Simulation summary

WSi2 in I4/mmm, C11b structure, (001)[100] shear, all other stress components relaxed | r²SCAN (remark: past the first instability in r2SCAN) | length of the most stretched Si–Si bond at 24.5% shear strain: 2.978 angstrom | length of the most stretched Si–Si bond at 26.2% shear strain: 3.078 angstrom | length of the most stretched Si–Si bond at 28% shear strain: 3.238 angstrom
amorphous Ga-Zn oxide (Ga:Zn = 5:1), Ga atom (bonded to 4 O; 2.97 Å from the defect) at interstitial H (charge -1; as a hydroxyl; nearest metals Ga at 2.3 Å, Zn at 2.8 Å, Ga at 3.0 Å, Ga at 3.1 Å and Ga at 3.1 Å) | r²SCAN (remark: such values missed their lab check; a learned potential made the glass; metals trap two of the electrons, and in HSE06 such forms are almost never as stable as charge +1; the sign means little, as η is near 1) | ⁷¹Ga quadrupolar coupling constant C_Q: -16.7 MHz | electric field gradient asymmetry parameter: 0.98
Σ5 (310)[001] symmetric tilt grain boundary in CsCl-type RuAl | r²SCAN | largest interstitial void radius, measured to the nearest nucleus: 2.05 angstrom
the aqueous cleavage of the Si-H bond of Si(SiH3)3-H (a cluster model of silicon) by HF with H3O⁺, 3 further explicit waters, etchant at 1 mol/L, its parts already together, direct path with no adduct | r²SCAN-D4/SMD//B3LYP-D4 (remark: this method missed its lab check) | free energy of the pre-reaction complex with respect to the isolated reactants at 25 °C: 33.6 kJ/mol | ΔGTS relative to the free reactants at 25 °C (Si–F formed, Si–H broken, 3 H transferred): 105.1 kJ/mol | ΔG(separated reactants → product complex) at 25 °C: -14.6 kJ/mol
sapphire (Al2O3), Be_Al center, lowest-energy structure taken separately for each charge | HSE (remark: the supercell may bias an open shell's anisotropy; not checked against measurements) | dE_f/dε for biaxial strain in the (001) plane, tension positive, q = 0: 56 meV/% | strain derivative of the defect formation energy for uniaxial stress along [100] (tensile strain positive), charge state 0, minimum over defect orientations: 10 meV/% | rate of change of the formation energy with uniaxial-stress tensile strain along [100], q = 0, highest value over orientations: 28 meV/%
pristine (111) facet of Cu, ordered monolayer of the amine C6H7N (R-NH2 → RNH2*, R = phenyl), 5.21 × 10¹⁴ molecules/cm², 2 per cell | rev-vdW-DF2 (remark: this kind of calculation missed its lab check; such tilts were far too large; not every molecule is bonded to the surface) | mean polar angle of the tail axes w.r.t. the surface normal: 30.5 deg
wurtzite-structure AlN alloyed with Sc at 41.7% cation-site occupancy, Sc atoms filling entire columns along c, no applied stress or strain, modeled with an Al28Sc20N48 cell | LDA (remark: the same calculation in r2SCAN+rVV10 missed its lab check) | electromechanical coupling coefficient k_t²: 36.5 %
the reaction Hf(N(CH3)2)(NH)* → Hf(N(CH3)2)* + NH* on Hf/N-terminated HfN(100) | r²SCAN+rVV10//rev-vdW-DF2 (remark: the same calculation in rev-vdW-DF2 missed its lab check; the program warned about an electronic state) | forward barrier Ea,fwd, referenced to the adsorbed reactant: 2.49 eV
barium-doped ZrO2 in the polar Pca2_1 phase, Ba on 3.12% of cation sites with compensating V_O on 1.56% of O sites, mechanically free, single SQS configuration Zr31BaO63, uniform polarization flip, spacer layers turn polar and polar layers turn into spacers | r²SCAN+rVV10 (remark: not checked against measurements) | ferroelectric switching energy barrier: 51.9 meV per formula unit | E_reversed − E_initial (dopants fixed in place): 28.7 meV per formula unit | switched charge density along c divided by two (Ps): 48.2 μC cm⁻²
Au in Fm-3m, P_Au center | LAK + defect scattering theory | residual resistivity per atomic percent in the dilute limit: 9.82 μΩ cm per at.%
H-covered Si0.75Ge0.25(001), 2×1 reconstructed, reaction H* + H* → H2(g) (recombinative desorption) at the two atoms of one dimer (Si-H and Si-H), in-plane supercell area 2.41 nm² | r²SCAN+rVV10 (remark: this method missed its lab check on barriers; one random arrangement of the alloy) | barrier height: 2.68 eV | activation energy of the reverse reaction starting from the adsorbed products: 0.53 eV
gas-phase cleavage of Rh(CO)(NH3)⁺ into Rh(NH3) and CO with charge retention on CO | ωB97M-V//ωB97X-D3(BJ) (remark: not checked against measurements; a ground state's spin is unsure) | ΔE_diss(0 K): 9.80 eV
zircon-type HfSiO4, V_Si center, charge +1, spin 3/2, about Cs symmetry, nucleus: O with 1 O at 1.31 Å and 2 Hf at 2.21 to 2.84 Å, 6.54 Å from the atom with the most spin | PBEsol on HSE06 geometries (remark: this charge is never the stable one; a lower, rearranged state exists; the state is in doubt; the ground state is unsure; the sign means little, as η is near 1) | CQ(¹⁷O): -13.7 MHz
Al atom dissolved interstitially in amorphous Al3O3N, q = +3, mean over supercells | r²SCAN (remark: a learned potential made the glass) | atoms-in-molecules charge of Al in the pre-migration state: 2.55 e | total spin moment at the initial state (IS) of the hop: 0 Bohr magnetons | minimum Al–neighbour separation at the beginning of the migration path: 1.75 angstrom | glass strain energy at the initial minimum of the migration path: 7.17 eV
pristine ruthenium (0001) substrate, surface Ru atom (bonded to 9 Ru, and to O of the adsorbate; 0.1 Å above the adsorbate-free surface's top heavy atom; one of 3 alike) beside intact adsorbed Hf(OMe)4, coverage 0.99 × 10¹⁴ cm⁻² | PBEsol ΔSCF on r²SCAN+rVV10 geometries (remark: its lab check passed, but had no case like this) | Ru 3d5/2 BE (vs. EF, one-point calibration to experiment): 279.92 eV | ΔEB(Ru 3d5/2) relative to the substrate line: -0.07 eV
amorphous In-Zn oxide (In:Zn = 1:3), In atom (with a share of the trapped electrons; neighbours O at 2.08, 2.12, 2.22 and 2.33 Å; nearest metal In at 2.79 Å; 2.96 Å from the defect) at interstitial H (charge -1; as a hydroxyl; nearest metals Zn at 2.4 Å, Zn at 2.5 Å, Zn at 2.6 Å, Zn at 2.6 Å and Zn at 2.7 Å) | r²SCAN ΔSCF (remark: not checked against measurements; a learned potential made the glass; it may ionize in a larger cell; metals trap two of the electrons, and in HSE06 such forms are almost never as stable as charge +1; without the cell's charged background, about 0.2 eV higher per unit of positive charge) | In 3d core-level binding energy shift relative to the In average in the defect-free film: -0.24 eV
gas-phase dissociative ionization e⁻ + WO2(OH)(OtBu) → WO2(OH)⁺ + OtBu + 2 e⁻ | B2GP-PLYP-D3(BJ)//ωB97X-D3(BJ) (remark: not checked against measurements) | thermochemical threshold at 0 K: 13.95 eV
AsH3 adsorbed on the clean C54 TiSi2(001) surface, coverage 0.64 × 10¹⁴ cm⁻², molecular state | r²SCAN+rVV10 (remark: the thin slab distorts; the surface is metastable, as it has a lower form; at best metastable, as a reacted form is lower in r2SCAN+rVV10) | d_min(As_ads-Ti_surf): 2.68 angstrom | largest Δd(As-H) on adsorption: -0.008 angstrom
surface reaction Al(CH3)2_ads → Al(CH3)_ads + CH3_ads on Al3Ta(110), Al termination | RPBE//rev-vdW-DF2 (remark: no saddle was found on the path; the top lies below the separated reactants or products) | peak energy of the proposed reaction pathway with respect to the adsorbed reactant: 0.09 eV
InP (space group F-43m) doped with Ge to 1.2×10²¹ cm⁻³ (6.25% substitution of P), ordered neutral dopants, r2SCAN+rVV10 lattice parameters of the pristine host, spin-orbit coupling neglected | HSE06 on r²SCAN geometries (remark: not checked against measurements) | cell volume times rms matrix element of the dopant potential between valence states separated by 0.76 Å⁻¹ and lying 0.25 eV from the band edge: 170 eV Å³
SiCl2 on the (111) surface of molybdenum | rev-vdW-DF2 (remark: some starts fell apart, so it may be short-lived) | ΔZPE of adsorption: 0.03 eV | adsorbate net charge from Bader charge analysis: -0.70 e | adsorbate-induced work function change, one adsorbate per 1.2 nm²: 0.24 eV | wavenumber of the stiffest harmonic adsorbate mode: 336 cm-1
amorphous In-Ga-Zn-O (In:Ga:Zn = 1:4:1), O atom (neighbours Ga at 1.86 Å (which has 4 O), Ga at 2.02 Å (6 O), Ga at 2.13 Å (5 O), Ga at 2.20 Å (4 O); 2.82 Å from the defect) at an O vacancy holding two H (charge 0; as two H on metals; the missing O was bonded to 1 In and 2 Ga; nearest metals Ga at 2.1 Å, Ga at 2.4 Å, In at 2.5 Å, Ga at 2.9 Å and Ga at 3.3 Å) | HSE06 ΔSCF on r²SCAN geometries (remark: not checked against measurements; a learned potential made the glass) | O 1s core-level binding energy shift relative to the O average in the defect-free film: -0.12 eV
polar orthorhombic (Pca21) Hf0.5Zr0.5O2 with Ti on 6.25% of the cation sites, (111) film at -1% biaxial strain, one quasi-random Hf15Zr15Ti2O64 cell, uniform polarization reversal with oxygen crossing the cation planes, through Pbcm | GGA-PBEsol (remark: the same calculation in r2SCAN+rVV10 missed its lab check; real films switch at far lower fields) | intrinsic Ec from the steepest slope of the path (forward): 15.0 MV/cm | ideal coercive field from the steepest point of the switching energy profile, backward: 15.2 MV/cm
rhombohedral BaTiO3, Ar_i center | HSE (remark: the carriers may be the host's own; a lower state may be missing; the guest may have taken a host atom's site; a charge may not be stable; the host's gap is unsure; this method missed its lab check) | trap level Et − Ev (4+/3+): 0.68 eV | trap depth Ec − Et (4+/3+): 3.61 eV | trap level Et − Ev (3+/2+): 0.85 eV | trap depth Ec − Et (3+/2+): 3.44 eV
Ge dopant on the Zr site at the 180° (010) domain wall in orthorhombic Pca2_1 ZrO2, same tetragonal distortion in both domains, no polar-layer offset, q = 0, defect at nonpolar parent coordinates (0, 0, 0), 54 Å² of DW per defect | HSE06 on r²SCAN+rVV10 geometries (remark: not checked against measurements; the wall slides freely from some places) | domain-wall binding energy of the defect (positive = bound): 0.662 eV
amorphous InGaZnO4, O atom (neighbours Zn at 1.85 Å (which has 3 O), Ga at 1.92 Å (4 O), Zn at 2.14 Å (4 O), In at 2.41 Å (6 O); 1.92 Å from the defect) at an O vacancy (charge +2; the missing O was bonded to 1 Ga and 2 Zn; nearest metals Zn at 2.0 Å, Zn at 2.0 Å, Ga at 2.6 Å, Ga at 2.9 Å and In at 3.7 Å) | r²SCAN with a full core hole (remark: such values missed their lab check; a learned potential made the glass; includes a lasting rearrangement of the glass) | E_onset(with defect) − E_onset(without defect) for the same atom's O K-edge absorption: 0.36 eV | O K-edge XAS spectral centroid relative to that of the same atom in the absence of the defect: -0.15 eV
reaction SiF(NCO)(g) + e⁻ → Si(NCO)⁺(g) + F(g) + 2e⁻ | CCSD(T)//ωB97X-D3(BJ) (remark: not checked against measurements) | thermochemical threshold at 0 K: 13.25 eV
gaseous GeMe3(NEt2) | PBE0-D3(BJ) | magnitude of the dipole moment: 0.45 D | highest occupied molecular orbital (HOMO) energy: -5.72 eV | calculated E_LUMO − E_HOMO: 5.45 eV | ZPE: 652.9 kJ/mol | standard-state entropy at 298 K: 504 J/(mol K) | harmonic wavenumber of the strongest infrared band: 835 cm-1
sinoite (Si2N2O), P_Si-H_i complex, charge +1, spin 1/2, about C1 symmetry, nucleus: P with 1 O at 1.55 Å and 3 N at 1.64 Å, part of the defect, 3.09 Å from the atom with the most spin | HSE (remark: this charge is never the stable one; the isotropic part lacks core polarization) | A_iso(³¹P): 0.46 MHz | b(³¹P) (A∥ = a + 2b): 1.19 MHz
amorphous indium-gallium oxide (1:1 In:Ga), hydroxyl's O at interstitial H (charge -1; with two electrons trapped on metals) | r²SCAN ΔSCF (remark: a learned potential made the glass; some sites may ionize in a larger cell; some sites aren't minima in HSE06; most sites include a lasting rearrangement of the glass; most sites are probably less stable than at charge +1) | O 1s ΔBE spread (1σ over 16 sites): 0.54 eV
monoclinic P21/c phase of ZrO2 with 6.25% of its cations replaced by Sr, one adjacent cation plane after another along the c axis of the polar phase, and 3.12% of its O atoms removed for charge neutrality, no applied stress or strain, modeled with a Zr30Sr2O62 cell | GGA-PBEsol (remark: not checked against measurements) | ε∞ (mean): 5.16
La3Ir2 in R-3, r2SCAN lattice parameters and atomic positions | HSE06 + Boltzmann transport with a constant mean free path (remark: not checked against measurements; the structure isn't fully relaxed) | orbital contribution to the transverse MR ratio (3-axis avg., B·λ = 100 T·nm): 5.4 % | orbital contribution to the transverse MR ratio (3-axis avg., B·λ = 1000 T·nm): 110 % | three-axis-averaged longitudinal orbital magnetoresistance at Bλ = 100 T·nm: 3.4 % | three-axis-averaged longitudinal orbital magnetoresistance at Bλ = 1000 T·nm: 62 %